Computed values

- YScO3 (space group Pnma), no spin: r²SCAN+U+rVV10 volume 12.2 Å³ per atom
- MoTa5 (space group P4/mmm, no. 123): r2SCAN volume 17.6 Å³ per atom